the gas-phase reaction TiCl4(SMe2) → TiCl4 + Me2S was studied in ωB97M-V//PBE0-D3(BJ) (remark: not checked against measurements), where its bond dissociation enthalpy, ΔH_298 equals 47.9 kJ/mol, its ΔG_rxn at 298 K and 1 bar equals 2 kJ/mol, its ΔG_rxn at 500 K and 1 bar equals -31 kJ/mol and its ΔG_rxn at 700 K and 1 bar equals -62 kJ/mol.
an O vacancy in amorphous In-Ga-Zn oxide (In:Ga:Zn = 3:1:1) (168-atom sample no. 6) was studied in HSE06 (relaxed in HSE06) (remark: a learned potential made the glass; not checked against measurements; the RPA puts such levels lower in energy), where its energy of the conduction band minimum relative to the (+2/0) transition level, between each charge state's most favourable site equals -0.33 eV.
Co segregant at the Ti-terminated Ru(0001)/TiN(111) coincidence interface (areal solute density 1/1.01 nm⁻², commensurate 16:13 surface cells, θ = 13.9°, ε(TiN) = 0.3%, 0.3%) was studied in r2SCAN (remark: this method missed its lab check; an idealized interface, with no sites tried inside the TiN; the conductor would break within itself first), where its Rice-Wang ΔW_sep per solute, solute retained on the cleaved Ru surface (< 0 embrittling) equals 0.04 eV and its change in work of separation per unit area (solute on the Ru fracture surface) equals 0.01 J m-2.
Within transition-state theory on optB88-vdW//r²SCAN+rVV10 (no better than guessing on published processes), the initial uptake of MoO2Cl2 after the inhibitor (dimethylamino)trimethylsilane (100 Pa; a full layer wherever it stays) on TiN(111), with a full layer of NH in the places of the next N versus amorphous HfO2 with 6.7 OH per nm² (precursor pressure of 10 Pa) (remark: r2SCAN+rVV10 missed its lab check on sticking probabilities; first steps on ideal surfaces, not a film's selectivity; one patch of a glass that a learned potential made; the limits are for a further step that takes 1 s or no time; this approach missed its lab check on selectivity) is found to have a lower limit of log10 of the uptake rate on NH-covered TiN over that on HfO2 (250 °C) of -4.0 and a upper limit of log10 of the uptake rate on NH-covered TiN over that on HfO2 (250 °C) of 0.0.
Y-doped layered hexagonal GaN (50% of cation sites, layers held flat) (zero pressure, one Ga24Y24N48 SQS) was studied in PBEsol (remark: not checked against measurements), where its cell length a equals 3.662 Å and its cell length c equals 4.802 Å.
A nitrogen vacancy adjacent to an oxygen atom occupying a nitrogen lattice site in wurtzite aluminum nitride (charge -1, spin 1/2, about Cs symmetry, nucleus: Al with 4 N at 1.86 to 1.90 Å, 5.2 Å from the atom with the most spin, mean of 2 alike) was studied in PBEsol on HSE06 geometries, where its spin-up minus spin-down electron count in the atom's Voronoi cell equals 0.010 electrons.
The reaction In* + 3 HCl(g) + N2H4(g) → In vacancy holding 3 H + InCl3(N2H4)(g) at a top In atom (originally bonded to 5 O) on clean In2O3(111) slab with the bixbyite structure (surface area of 1.78 nm² per cell) was studied in ωB97M-V//r²SCAN+rVV10 (remark: not checked against measurements; the last uptake includes an O atom's return to its site), where its energy of the overall reaction per atom removed equals -2.67 eV.
Within r²SCAN+rVV10, m-phase Hf0.5Zr0.5O2 (P21/c), W dopant at 12.5% of cation sites, compensating cation vacancies at 6.25% of cation sites (zero pressure, one Zr14Hf12W4O64 SQS) is found to have a Z*(W), mean of 6.42 e, a Z*(Hf), mean of 5.24 e, a Z*(Zr), mean of 5.33 e and a Z*(O), mean of -2.55 e.
A hydrogen atom occupying an oxygen lattice site in cassiterite (tin dioxide) (q = +1, defect density 1×10²⁰ cm⁻³, without phonon-carrier scattering) was studied in PBEsol (partly with r²SCAN force constants) + T-matrix and Boltzmann transport (remark: the same calculation in r2SCAN missed its lab check on dopants that give free carriers; the defect's scattering is probably a little low; rough, as a distortion around the defect is nearly unstable), where its κL (⊥ c, 300 K) equals 22.7 W m⁻¹ K⁻¹ and its lattice thermal conductivity along the c axis at 300 K equals 33.7 W m⁻¹ K⁻¹.
the gas-phase dissociative ionization e⁻ + Si(allyl)Me3 → SiMe3⁺ + allyl + 2 e⁻ was studied in CCSD(T)//ωB97X-D3(BJ) (remark: not checked against measurements), where its thermochemical threshold at 0 K equals 9.56 eV.
the gas-phase dissociation SnH2(NMe2)2⁻ → SnH(NMe2)2 + H⁻ was studied in ωB97M-V//ωB97X-D3(BJ) (remark: not checked against measurements; the ion is at best metastable), where its ΔE of dissociation at 0 K equals 2.20 eV.
Within harmonic transition-state theory on optB88-vdW//rev-vdW-DF2, the reaction Ta((CH3)3CN)(N(CH3)2)3(NH)* → Ta((CH3)3CN)(HN(CH3)2)(N(CH3)2)2N* on N-terminated ε-TaN(10-11) (remark: the same calculation in rev-vdW-DF2 missed its lab check on barriers) is found to have a log10 of the forward rate constant in s⁻¹ at 200 °C of 0.1, a log10 of the forward rate constant in s⁻¹ at 300 °C of 2.2, a log10 of the forward rate constant in s⁻¹ at 400 °C of 3.7 and a log10(k_rev/s⁻¹) at 300 °C of 2.8.
wurtzite GaN co-doped with Mg (33.3% of cation sites) and Nb (16.7% of cation sites) (zero pressure, one Ga24Mg16Nb8N48 SQS) was studied in HSE06 (remark: this method missed its lab check), where its calculated bandgap energy (counting any defect levels) equals 2.46 eV.
An In atom (with a share of the trapped electrons; neighbours O at 2.22, 2.31, 2.36 and 2.43 Å; nearest metal Zn at 2.96 Å; 2.47 Å from the defect) at interstitial H (charge -1; as a hydroxyl; nearest metals Zn at 2.4 Å, In at 2.5 Å, In at 2.5 Å, In at 2.6 Å and Ga at 2.9 Å) in amorphous InGaZnO4 of low density (5.53 g/cm³) was studied in r²SCAN ΔSCF (remark: not checked against measurements; a learned potential made the glass; it may ionize in a larger cell; metals trap two of the electrons, and in HSE06 such forms are almost never as stable as charge +1; without the cell's charged background, about 0.2 eV higher per unit of positive charge), where its In 3d core-level binding energy shift relative to the In average in the defect-free film equals -0.91 eV.
the surface reaction TiCl2_ads → TiCl_ads + Cl_ads on C54-type TiSi2(131) terminated by both Si and Ti atoms (axis convention a < b < c) was studied in optB88-vdW//rev-vdW-DF2 (remark: the same calculation in rev-vdW-DF2 missed its lab check; the saddle has no imaginary mode on a rigid slab), where its activation energy from the adsorbed reactant equals 1.16 eV.
Within rev-vdW-DF2, CH2CN on Co(0001) is found to have a nearest surface Co distance from adsorbate C of 2.00 Å, a nearest surface Co distance from adsorbate N of 1.94 Å, a C-H bond length of the adsorbed species of 1.09 Å, a C–C bond length in the adsorbate of 1.42 Å and a C-N bond length of the adsorbed species of 1.30 Å.
Within B2GP-PLYP-D3(BJ)//ωB97X-D3(BJ), the gas-phase ion-pair formation e⁻ + AlMe(dmae) → AlMe⁺ + dmae⁻ + e⁻ (dmae: 2-dimethylaminoethoxo) (remark: not checked against measurements) is found to have a thermochemical threshold at 0 K of 10.05 eV.
the reaction Co(CH2CHCH2)(CO)2* → Co(CO)2* + CH2CHCH2* on Co/Si-terminated CoSi(100) was studied in rev-vdW-DF2, where its Co–C distance in the transition state, breaking bond equals 2.94 Å, its imaginary frequency of the transition state (magnitude, rigid slab) equals 60 1/cm, its Bader charge on the adsorbate in the transition state (net) equals -1.10 e and its ZPE(TS) − ZPE(reactant state) equals -0.05 eV.
Within r²SCAN+rVV10, Cl* on clean Ge(100) (asymmetric-dimer p(2×2) phase) (surface coverage 0.78 /nm²) (remark: this method missed its lab check) is found to have an adsorption energy (negative if bound) of -3.42 eV and an adsorption energy referenced to half a gas-phase Cl2 molecule of -2.11 eV.
Within HSE06 on r²SCAN+rVV10 geometries, ZrO2:Sc (Pca2₁, 6.25% cation-site substitution, 1.56% of O sites vacant for charge balance) (biaxially strained (+3%) (111) film, single Zr30Sc2O63 SQS, coherent polarization reversal, O-crossing path through Pbcm (cation planes traversed)) (remark: not checked against measurements; the polar phase is strongly distorted) is found to have a ferroelectric switching barrier of 187.5 meV per formula unit.
Heusler Cu2ZrAl (space group Fm-3m, #225) (r2SCAN-optimized geometry) was studied in r2SCAN, where its ρ₀λ figure of merit in the constant-mean-free-path approximation equals 12.3 ×10⁻¹⁶ Ω m².
the gas-phase dissociation InMe2(OMe)⁺ → InMe2 + OCH3⁺ (rearranged) was studied in ωB97M-V//ωB97X-D3(BJ) (remark: not checked against measurements), where its ΔE of dissociation at 0 K equals 2.29 eV.
Within PBE0-D3(BJ)//ωB97X-D3(BJ), the gas-phase EI fragmentation IrHCl2 + e⁻ → [IrHCl]⁺ + Cl + 2e⁻ (remark: not checked against measurements) is found to have a thermochemical threshold at 0 K of 12.83 eV.
Within ωB97X-D3(BJ), gaseous GeHF⁺ (doublet, cation of: fluorogermylene) is found to have a stockholder (Hirshfeld) charge on Ge of 0.99 e, a stockholder (Hirshfeld) charge on H of 0.11 e, a stockholder (Hirshfeld) charge on F of -0.11 e, a Hirshfeld spin density on Ge of 0.66, a Hirshfeld spin density on H of 0.25 and a Hirshfeld spin density on F of 0.09.